Calculated properties

Within HSE06 at r2SCAN's lattice, Cl on O's site next to N on O's site in alpha-Al2O3 in R-3c (charge 0, C1 symmetry) is found to have an average distance between the defect N atom and 3 neighboring Al atoms of 1.851 angstrom.